At the RPBE level, Ag3Cu3Sn2 (space group Pm) shows a DOS within ~0.2 eV of EF of 0.295 states/eV per atom.

According to DFT (LDA), zinc germanium nitride (space group P-6m2, #187) (at the lattice parameters of ZnSiN2) has a DOS within ~0.2 eV of EF of 0.273 states/eV per atom and an average electron speed at the Fermi level of 4.360 10⁵ m/s.

At the DFT (r2SCAN) level, HfZr4N5 (space group Immm, #71) shows a DOS within ~0.2 eV of EF of 0.300 states/eV per atom.

At the DFT (r2SCAN) level, CrMnP2S6 (space group C2, #5) shows a DOS within ~0.2 eV of EF of 0.308 states/eV per atom, a spin polarization near the Fermi level of 42.41 % and a largest atomic spin magnetic moment of 4.117 μ_B.

At the DFT-PBEsol level, NbTi3Si2Ge2 (space group Pmmm, #47) (at a pressure of 5 GPa) shows a DOS within ~0.2 eV of EF of 0.593 states/eV per atom.

At the DFT-PBE level, MnFePtNi (space group Pmmm) (+3% uniaxial strain along [100]) shows a DOS within ~0.2 eV of EF of 1.136 states/eV per atom, a spin polarization near the Fermi level of -31.25 %, a largest atomic spin magnetic moment of 3.291 μ_B, an elastic strain energy of 5.239 meV atom⁻¹ and a uniaxial stress (+ tensile, − compressive) of 4.433 GPa.

At the WC level, Fe4Co3Pd (space group Cmmm, #65) shows a DOS within ~0.2 eV of EF of 0.996 states/eV per atom, a spin polarization near the Fermi level of -70.02 % and a largest atomic spin magnetic moment of 2.831 μ_B.

At the MS2 level, CdSiAsCl (space group P3m1, #156) (remark: doubtful: the average over energy may be far from the value at the Fermi level itself, and can even change the other way) shows a DOS within ~0.2 eV of EF of 0.172 states/eV per atom.

At the DFT-PBE level, TaWCo6 (space group P4/mmm) (-3.6% uniaxial strain along [110], other dimensions held) shows a DOS within ~0.2 eV of EF of 0.923 states/eV per atom, a spin polarization near the Fermi level of 5.87 %, a largest atomic spin magnetic moment of 0.087 μ_B, an elastic strain energy of 25.40 meV atom⁻¹ and a uniaxial stress (+ tensile, − compressive) of -20.09 GPa.

According to DFT-PBE, ZrW2 (space group Fd-3m) has a DOS within ~0.2 eV of EF of 0.467 states/eV per atom.

At the DFT-PBE level, RhCo (space group P-6m2, #187) (under biaxial strain of +2% in the (0001) plane) (remark: doubtful) shows a DOS within ~0.2 eV of EF of 1.043 states/eV per atom.

According to DFT-PBEsol, Zr2V (space group P-6m2, #187) (at the lattice parameters of Ti2V) has a DOS within ~0.2 eV of EF of 1.087 states/eV per atom and an average electron speed at the Fermi level of 3.110 10⁵ m/s.